Computed values

Task: estimate the PET-MAD-S 1.6 (machine-learned potential) result for YAu<sub>2</sub>GaAl (space group P4/nmm) (biaxially strained by -1.6% in the (001) plane).
Answer: volume 19.2 Å³/atom

Q: What does PET-OMat-S (machine-learned potential) give for CuBeSe<sub>2</sub> (space group I-42d) (+1% uniaxial strain parallel to [110])?
A: The volume is 19.0 Å³/atom.

Q: What does r2SCAN give for Lu<sub>3</sub>PdNi<sub>2</sub> (space group P4/mmm) (ε<sub>biax</sub> = +2% in the (100) plane, all other strains zero)?
A: The DOS within ~0.2 eV of E<sub>F</sub> is 0.604 states/eV per atom, the strain-induced change in total energy is 10.63 meV/atom and the avg. in-plane stress (+ = tension) is 4.510 GPa.

Q: What does r2SCAN give for CoMn (space group Pnma)?
A: The density ρ is 9.383 g cm⁻³, the average nearest-neighbor distance is 2.389 angstrom, the lattice constant a is 4.200 angstrom, the b lattice parameter is 3.883 angstrom, the cell length c is 4.942 angstrom and the average Mn-site bond length (12 nearest neighbors) is 2.425 angstrom.

Q: What does PBEsol give for ordered Hf<sub>3.5</sub>Ti<sub>0.5</sub>CN (space group Pmm2)?
A: The DOS within ~0.4 eV of E<sub>F</sub> is 0.508 states/eV per atom.

Task: estimate the HSE06+BSE result for CsSrCO<sub>3</sub>F (space group P-6m2) (biaxially strained by -1% in the (11-20) plane).
Answer: electron–hole binding energy of the lowest direct excitonic state 1.916 eV and n(589 nm) with excitonic effects 1.695

Q: What does PBEsol give for Ca<sub>2</sub>Cu<sub>3</sub>PdGe<sub>2</sub>P<sub>2</sub> (space group C2)?
A: The volume is 16.3 Å³/atom.

Task: estimate the PBEsol result for PrNiGe (space group P6<sub>3</sub>/mmc).
Answer: volume 18.6 Å³/atom

Q: What does r2SCAN give for In2MnZnF6 (space group Fm-3m) (remark: without LO-TO splitting)?
A: The highest Γ-point phonon frequency is 472 cm^-1.

Q: What does r²SCAN+D3(BJ) give for As<sub>2</sub>S<sub>3</sub> (space group Pnma)?
A: The average electron effective mass is 0.36 mₑ.

Task: estimate the LDA result for InScPt<sub>2</sub>Ga<sub>2</sub> (space group P-3m1) (pressure: 2.5 GPa).
Answer: DOS within ~0.2 eV of E<sub>F</sub> 0.449 states/eV per atom

Q: What does HSE06 give for La<sub>2</sub>AsBi (space group Imma)?
A: The calculated band-gap energy is 0.00 eV.

Q: What does PET-OMat-S (machine-learned potential) give for CrMn<sub>2</sub>Pt (space group Fm-3m)?
A: The G<sub>VRH</sub> is 28.52 GPa, the Young's modulus E in the Hill approximation is 80.26 GPa, the elastic stiffness coefficient c<sub>11</sub> is 145.7 GPa, the elastic stiffness coefficient c<sub>12</sub> is 143.5 GPa, the elastic stiffness coefficient c<sub>44</sub> is 89.97 GPa and the ν<sub>VRH</sub> is 0.407.

Task: estimate the r2SCAN result for ordered Cd<sub>0.5</sub>Zn<sub>0.5</sub>S<sub>0.75</sub>Se<sub>0.25</sub> (space group R3m).
Answer: heat of formation -0.83 eV/atom

Task: estimate the r2SCAN result for ordered GeS<sub>0.4</sub>Se<sub>0.2</sub>Te<sub>0.4</sub> (space group C2/m).
Answer: average Ge-site bond length (6 nearest neighbors) 2.846 angstrom

Task: estimate the r2SCAN result for Ta<sub>5</sub>Mo (space group Cmmm) (pressure: 16 GPa).
Answer: DOS within ~0.2 eV of E<sub>F</sub> 1.000 states/eV per atom

Q: What does PET-OMat-S (machine-learned potential) give for CaCo<sub>2</sub>O<sub>3</sub> (space group Cmmm)?
A: The G<sub>VRH</sub> is 32.49 GPa, the Young's modulus E in the Hill approximation is 87.06 GPa, the max. Γ phonon freq. (computed cell) is 620.1 cm^-1, the ν<sub>VRH</sub> is 0.340, the isotropic aggregate V<sub>P</sub> is 5.478 km/s and the speed of sound (shear waves, polycrystal) is 2.698 km/s.

Q: What does PET-OMat-S (machine-learned potential) give for Ta4Al (space group Fmmm)?
A: The volume is 17.8 Å³/atom.

Task: estimate the HSE06 result for Ti6CoPt (space group I4/mmm) (-1% biaxial strain in the (001) plane) (remark: doubtful: the average over energy may be far from the value at the Fermi level itself, and can even change the other way).
Answer: DOS within ~0.2 eV of E<sub>F</sub> 0.833 states/eV per atom

Q: What does r²SCAN+D3(BJ) give for 36H-SiC (biaxially strained by -0.75% in the (0001) plane)?
A: The strain-induced change in total energy is 2.319 meV/atom and the avg. in-plane stress (+ = tension) is -4.914 GPa.

Task: estimate the r2SCAN result for Sc3ZnC (space group Cmcm).
Answer: density ρ 3.906 g cm⁻³, average nearest-neighbor distance 2.413 angstrom, lattice constant a 3.347 angstrom, b lattice parameter 12.02 angstrom, cell length c 8.976 angstrom and average C-site bond length (6 nearest neighbors) 2.286 angstrom

Task: estimate the HSE06 result for Cd<sub>6</sub>S<sub>2</sub>SeTe<sub>3</sub> (space group P3m1) (+2% uniaxial strain parallel to [0001]).
Answer: calculated minimum direct energy gap 0.866 eV, strain-induced change in total energy 2.135 meV/atom and stress along the uniaxial loading direction (positive for tension) 1.224 GPa

Task: estimate the SevenNet-0 (machine-learned potential) result for Sc4Se (space group Cmce).
Answer: min. optical phonon freq. at Γ (imag. as negative) 64.24 cm^-1

Q: What does MACE-MPA-0 (machine-learned potential) give for VMo<sub>2</sub>PtSe<sub>8</sub> (space group P2/m) (remark: doubtful: it includes the strain energy of another functional's geometry)?
A: The heat of formation is -0.40 eV/atom.